DFT results

Formula  Case  Method  Remark  Result
EtCOOH adsorbed on amorphous SiO2 with 4.1 OH per nm²  coverage 0.69 per nm², intact  RPBE-D3//r²SCAN+rVV10  the same calculation in r2SCAN+rVV10 missed its lab check; one small patch, and a learned potential made the glass; the surface is metastable, as it has a lower form  E$_{ads}$ (negative for stable adsorption) -1.05 eV
H-terminated Si(001)-(2×1) except at the reaction site  reaction AsH2C(CH3)3(g) → AsHC(CH3)3* + H* (dissociative adsorption) at neighbouring atoms of two dimers in one row (bare Si and bare Si), A = 2.36 nm² per surface cell  rev-vdW-DF2//r²SCAN+rVV10  not checked against measurements  reactant adsorption energy (negative if bound) -1.24 eV; energy of the product relative to the separated reactants -2.79 eV
amorphous InGaZnO$_{4}$ (a-InGaZnO$_{4}$)  O atom (bonded to 1 In, 2 Ga and 1 Zn; 3.36 Å from the defect) at an O vacancy holding one H (charge +1; as H on metal; the missing O was bonded to 1 In, 1 Ga and 2 Zn; nearest metals Ga at 2.0 Å, Zn at 2.2 Å, Zn at 2.4 Å, In at 3.0 Å and Ga at 3.1 Å)  HSE06 on r²SCAN geometries  such values missed their lab check; a learned potential made the glass; the sign means little, as η is near 1  electric quadrupole coupling constant C_Q of the O-17 nucleus 2.06 MHz
Al$_{0.83}$Sc$_{0.17}$N (wurtzite), In content 16.7% of cation sites  0 GPa, Al$_{32}$Sc$_{8}$In$_{8}$N$_{48}$ quasirandom supercell, single configuration  r²SCAN+rVV10  -  CN_eff(Al) 4.0; mean interatomic distance from Al to its bonded neighbors 1.907 angstrom; CN_eff(In) 4.0; mean interatomic distance from In to its bonded neighbors 2.125 angstrom; CN_eff(Sc) 4.0; mean interatomic distance from Sc to its bonded neighbors 2.078 angstrom